Computed values

C$_{4}$F$_{12}$P$_{2}$ (P$\bar{1}$), at 1.5 GPa / r²SCAN+D3(BJ) / lowest optical phonon frequency at Γ (imaginary shown as negative) 29.72 cm^-1
YRhIn$_{2}$ (Cmcm), +1.6% biaxial strain in the (100) plane / r²SCAN / lowest optical phonon frequency at Γ (imaginary shown as negative) 80.62 cm^-1